First-principles data

crystal & symmetry & theory & bulk modulus K [GPa] \\
\hline
Sc6Sb5Te & C2/m & r2SCAN+rVV10 & 73 \\